Simulation summary

ωB97X-D3(BJ) predicts that the gas-phase reaction between TaBr5 and atomic H yielding TaBr4 and HBr by abstraction has a Hirshfeld charge on the Ta in the first product of 0.42 e, a H-Br distance (new bond in the second product) of 1.42 Å and a H-Br Mayer bond order (new bond in the second product) of 0.99.

HSE06+rVV10 on r2SCAN+rVV10 geometries gives free-standing monolayer h-BN with a four-atom hole (one N and its three neighbours) whose 6 rim atoms are O-substituted, plus one adsorbed Ca atom (remark: the same calculation in r2SCAN+rVV10 missed its lab check) a binding energy (at its deepest site, against the free atom, positive if bound) of 1.14 eV and an energy relative to an adatom on the pristine sheet (at its deepest site) of -0.92 eV.

DD-RSH-CAM gives B replacing Al in zinc-blende AlP (F-43m) an only stable charge of 0.00 e.

ωB97M-V//ωB97X-D3(BJ) predicts that gaseous Zn(nPr) (name: propylzinc) has a Zn 4s share of the extra electron's orbital in the relaxed anion of 46 %, a C 2p share of the extra electron's orbital in the relaxed anion of 28 %, a C 2s share of the extra electron's orbital in the relaxed anion of 7 %, a share of the extra electron's orbital in the relaxed anion that lies outside the free atoms' occupied shells of 17 % and a root-mean-square radius of the extra electron's orbital in the relaxed anion of 2.5 Å.

ωB97M-V//r2SCAN+rVV10 predicts that the reaction [C4H10O3Si]H* + HfCp(NMe2)3 → [C4H10O3Si]Hf(C5H5)(NMe2)2* + HNMe2 (HfCp(NMe2)3 = (cyclopentadienyl)tris(dimethylamido)hafnium) at a full inhibitor layer of butyltrihydroxysilane (bound by Si(nBu)(OH)3 + OH* → SiC4H11O3* + H2O; 4.2 per nm²), less one molecule per cell, on amorphous HfO2 with 6.7 OH per nm² (1.19 nm² cell) (remark: not checked against measurements; one patch of a glass that a learned potential made; the reference layer relaxed to a lower form; the separated products may be too high) has a reaction energy (from the separated reactants to the separated products) of -1.54 eV.

ωB97M-V without VV10//ωB97X-D3(BJ) gives gaseous BiH (name: bismuth monohydride) (remark: not checked against measurements) a mean static electronic polarizability of 7.57 Å³.

HSE06 on r2SCAN+rVV10 geometries gives HfO2:Sc (18.8 cat%) in the monoclinic P21/c phase with compensating V_O on 4.69% of sites (fully relaxed, single Hf26Sc6O61 SQS) (remark: not checked against measurements; the polar phase is strongly distorted; a more distorted form of the stress-free polar phase is lower) a highest filled level relative to the polar Pca21 phase's (aligned at the anions) of -0.10 eV and a lowest empty level relative to the polar Pca21 phase's (aligned at the anions) of -0.08 eV.

CCSD(T)//ωB97X-D3(BJ) predicts that gaseous SrCl2 (name: strontium dichloride) (remark: not checked against measurements) has a vertical ionization energy of 10.50 eV, an adiabatic ionization energy of 9.38 eV, a vertical electron affinity of 0.97 eV, an adiabatic electron affinity of 1.12 eV and an anion vertical detachment energy of 1.26 eV.

LAK on r2SCAN geometries predicts that an O atom (bonded to 3 In and 1 Zn; 3.94 Å from the defect) at interstitial H (charge +1; as a hydroxyl; nearest metals In at 2.5 Å, In at 2.7 Å, Zn at 2.7 Å, In at 2.9 Å and In at 3.1 Å) in amorphous In-Ga-Zn oxide (In:Ga:Zn = 10:1:1) (remark: such values missed their lab check; a learned potential made the glass) has a quadrupole coupling C_Q of ¹⁷O of -2.30 MHz.

r2SCAN-D4/SMD//B3LYP-D4 gives the aqueous cleavage of the In-O bond of In(OH)2(H2O)-OGa(OH)2(H2O) (a cluster model of an oxide of In, Ga, Zn or Sn, such as IGZO or ITO) by HCl (extra explicit H2O: 3, etchant: 1 mol/L, preassociated, pathway: metal binds incoming ligand first) (remark: this method missed its lab check; the metal has fewer neighbors than in many solids, so may react far more easily than its film; the metal may hold too few waters; ωB97M-V's barriers on metals are below measured ones; forms with a further bridge, which can be much lower, were left out) a Gibbs energy barrier at 25 °C (largest rise from the reactants or any minimum reached first) of 38.3 kJ/mol and a log10 of the Eyring rate per bond in s⁻¹ (25 °C, 1 mol/L of preassociated etchant) of 6.1.

PBEsol at r2SCAN's lattice gives Au on a lattice site paired with C on a lattice site in c-Si (q = -1, C3v) a mean distance from C to 3 Si neighbours (for the defect's C, 64-site cell, one k-point) of 1.932 Å.

r2SCAN on r2SCAN+rVV10 geometries gives intact adsorbed Hf(NMe2)4 on (2×2)-O/Ru(0001) (0.25 ML, hcp hollow) (coverage 0.99 × 10¹⁴ cm⁻²) a work function with the adsorbate of 3.90 eV.

ωB97M-V//ωB97X-D3(BJ) gives MoCl⁻ formation by electron attachment to gas-phase MoHCl with loss of a neutral hydrogen atom (remark: not checked against measurements; a ground state's spin is unsure) a thermochemical threshold energy at 0 K of 1.35 eV.

r2SCAN+rVV10 predicts that a Br atom (bonded to 2 Zn of the surface; accepting an H bond from O) of reacted HBr (split into Br (on Zn) and H (on O)) on hydroxylated wurtzite ZnO(0001), with 5.6 bridging OH per nm² (coverage 0.92 per nm²) (remark: the slab has an unscreened polarization field; other products may be lower) has a shortest bond length Br-Zn (to the surface) of 2.63 Å, a longest bond length Br-Zn (to the surface) of 2.71 Å, a hydrogen-bond length from H to its acceptor (accepted from O) of 2.47 Å and a height above the adsorbate-free surface's top heavy atom of 0.8 Å.

RPBE predicts that C (interstitial) at the NiSi2/3C-SiC coincidence interface ((111)∥(111), both Si-terminated) (area per solute 1.13 nm², supercell with 9:13 surface cells, rotation angle 13.9°, in-plane strains in SiC of 2.9% and 2.9%) (remark: the same calculation in r2SCAN missed its lab check; an idealized interface, with no sites tried inside the SiC; the conductor would break within itself first; includes a transfer of charge that parted faces wouldn't have) has a Rice-Wang change in the work of separation per solute atom (negative if embrittling) (solute on the SiC fracture surface) of -0.68 eV.

ωB97M-V//ωB97X-D3(BJ) gives the ligand redistribution SnCl4(g) + BH3(g) → SnHCl3(g) + BH2Cl(g) (remark: not checked against measurements) a reaction enthalpy at 298 K of -31.3 kJ/mol, a Gibbs energy of reaction at 100 °C and 1 bar of -41.4 kJ/mol, a Gibbs energy of reaction at 200 °C and 1 bar of -44.3 kJ/mol, a Gibbs energy of reaction at 300 °C and 1 bar of -47.2 kJ/mol and a Gibbs energy of reaction at 400 °C and 1 bar of -50.1 kJ/mol.